Al₂RuTc₂B₂ (space group Cmmm), spin-orbit: if heavy by anisotropic Eliashberg theory in r²SCAN => anisotropic Eliashberg T_c (r2SCAN, with any spin-orbit correction) 1.0 K
GaY₅S₄ (space group I4/m) by anisotropic Eliashberg theory in r²SCAN => anisotropic Eliashberg T_c (r2SCAN, with any spin-orbit correction) 0.0 K